- BH2/Mo(110) adsorption system: r2SCAN+rVV10//rev-vdW-DF2 (remark: the same calculation in rev-vdW-DF2 missed its lab check) formation energy (against BH3(g) and H2(g)) -2.66 eV
- O-site F dopant in amorphous InGaZnO (In/Ga/Zn = 1/3/6), at an O site originally bonded to Zn at 1.97 Å, Zn at 1.97 Å, Zn at 1.98 Å, Zn at 2.07 Å, Fermi level at the conduction band minimum, against ½F2 and ½O2: DD-PBE0 (remark: a learned potential made the glass; not checked against measurements; one site in one model; the ion has left its site, so it's more like an interstitial near a neutral vacancy) formation energy (charge -1) -0.21 eV
- O-site F dopant in amorphous InGaZnO (In/Ga/Zn = 3/1/1), at an O site originally bonded to Ga at 1.86 Å, Zn at 2.06 Å, In at 2.34 Å, In at 2.48 Å, Fermi level at the conduction band minimum, against ½F2 and ½O2: HISS (remark: a learned potential made the glass; not checked against measurements; one site in one model) formation energy (charge +1) -1.51 eV, formation energy (charge -1) 0.40 eV
- interstitial O in amorphous In-Zn oxide (In:Zn = 1:2), at a site where it rests at charge 0 as a peroxide ion, with O bonded to In at 2.23 Å, In at 2.32 Å, and O bonded to In at 2.19 Å, In at 2.29 Å, In at 2.41 Å, Fermi level at the conduction band minimum, against ½O2: hybrid DFT (HSE06) (remark: a learned potential made the glass; not checked against measurements, and a related check on crystals missed; a single hole may be bound too weakly; one site in one model) formation energy (charge -1) 0.48 eV
- CN adsorbed on Si-terminated t-MoSi2(112): optB88-vdW//rev-vdW-DF2 (remark: the same calculation in rev-vdW-DF2 missed its lab check) formation energy (against CH4(g), NH3(g) and H2(g)) 2.14 eV
- cyclo[CH(SiCl2)CHCHCHCH]* on Si-terminated RhSi(011) (MnP structure, b < a < c): RPBE//rev-vdW-DF2 (remark: the same calculation in rev-vdW-DF2 missed its lab check) formation energy (against HCl(g), SiH4(g), CH4(g) and H2(g)) 4.27 eV
- SiHN(C(CH3)(NCH(CH3)2))(CH(CH3)2) adsorbed on the Si-terminated CoSi2(111) surface: RPBE//rev-vdW-DF2 (remark: the same calculation in rev-vdW-DF2 missed its lab check) formation energy (against CH4(g), NH3(g), SiH4(g) and H2(g)) 8.09 eV
- COOH adsorbed on Ru(10-11): optB88-vdW//rev-vdW-DF2 (remark: the same calculation in rev-vdW-DF2 missed its lab check) formation energy (against H2O(g), CH4(g) and H2(g)) 0.75 eV
- SiClOC(CH3)(CHC(CH3)(O)) adsorbed on Ni/Si-terminated NiSi(010) (axes b < a < c): rev-vdW-DF2 (remark: this method missed its lab check) formation energy (against CH4(g), H2O(g), SiH4(g), HCl(g) and H2(g)) 0.91 eV
- SiH3SiHSiH3 surface species on a NiSi2(111) slab with silicon termination: RPBE//rev-vdW-DF2 (remark: the same calculation in rev-vdW-DF2 missed its lab check) formation energy (against SiH4(g) and H2(g)) -0.02 eV
- low-density amorphous InGaZnO4 (5.24 g/cm³) with one O atom replaced by N, at an O site originally bonded to Ga at 1.81 Å, Ga at 1.86 Å, Zn at 2.00 Å, Fermi level at the conduction band minimum, against ½N2 and ½O2: HSE06 (relaxed in HSE06) (remark: a learned potential made the glass; not checked against measurements, and a related check on crystals missed; one site in one model) formation energy (charge 0) 4.56 eV, formation energy (charge -1) 4.36 eV
- interstitial F in amorphous In-Ga-O with an In/Ga atomic ratio of 1/2, at a site where it rests at charge -1 as a fluoride ion, with F bonded to Ga at 1.99 Å, In at 2.17 Å, In at 2.26 Å, Fermi level at the conduction band minimum, against ½F2: DD-PBE0 (remark: a learned potential made the glass; not checked against measurements; one site in one model) formation energy (charge -1) -3.46 eV
- CH3CH2CH2 adsorbed on the Si-terminated C54 TiSi2(111) surface: optB88-vdW//rev-vdW-DF2 (remark: the same calculation in rev-vdW-DF2 missed its lab check) formation energy (against CH4(g) and H2(g)) 1.41 eV
- interstitial H near the interface of monoclinic ZrO2(001) on amorphous SiO2, 4.7 Å into the monoclinic ZrO2 from interface 1, bonded to 1 O at charge +1, bonded to 3 Zr at charge -1, Fermi level at the VBM of monoclinic ZrO2, against H2 molecules: hybrid DFT (HSE06) (remark: one site in one model; the H stays a proton, with its electrons on the stack's own atoms; not checked against measurements) formation energy (charge 0) 2.21 eV
- AlClI adsorbed on Al-terminated γ-TiAl(110): r2SCAN+rVV10//rev-vdW-DF2 (remark: the same calculation in rev-vdW-DF2 missed its lab check; the slab's lower magnetic state isn't used) formation energy (against Al(s), HCl(g), HI(g) and H2(g)) -3.74 eV
- O vacancy near the monoclinic-HfO2(001)/amorphous-SiO2 interface, 0.5 Å into the monoclinic HfO2 from interface 2, at a site bonded to 2 Hf + 1 Si, Fermi level at the VBM of monoclinic HfO2, against O2 molecules: HISS (remark: one site in one model; includes a wider rearrangement of the stack; not checked against measurements) formation energy (charge +2) -1.31 eV, formation energy (charge +1) 2.47 eV